DFT results

We ran r2SCAN on HSE06 geometries on a complex of an interstitial fluorine atom and a chlorine atom occupying a carbon lattice site in 4H-SiC (4H polytype, charge +1, spin 1/2, on the hexagonal site of C, about C1 symmetry, nucleus: C with 4 Si at 1.86 to 1.90 Å, 4.38 Å from the atom with the most spin) (remark: in a test radical the isotropic part was over 25% off the all-electron value) and found that its carbon-13 contact hyperfine coupling is 29.7 MHz and its anisotropic ¹³C HFC A_aniso (A∥ = A_iso + 2A_aniso) is 0.97 MHz.